DFT results

Calculations on the reaction of [In(H<sub>2</sub>O)<sub>6</sub>]³⁺ with NH<sub>3</sub> in water to yield [In(NH<sub>3</sub>)(H<sub>2</sub>O)<sub>5</sub>]³⁺ and H<sub>2</sub>O with ωB97M-V/C-PCM//B3LYP-D4 with no outer waters (remark: the same calculation in ωB97M-V/SMD missed its lab check) yield a log10 of the binding constant at 25 °C of 10.9. With LAK on r2SCAN geometries, we obtain for an O atom (bonded to 2 In, 1 Ga and 1 Zn; 3.85 Å from the defect) at an O vacancy (charge +2; the missing O was bonded to 1 In, 1 Ga and 1 Zn; nearest metals In at 2.5 Å, Zn at 2.7 Å, Ga at 2.8 Å, Zn at 3.0 Å and In at 3.1 Å) in amorphous InGaZnO4 of low density (5.24 g/cm³) (remark: such values missed their lab check; a learned potential made the glass; the sign means little, as η is near 1) a quadrupole coupling C_Q of ¹⁷O of 2.43 MHz.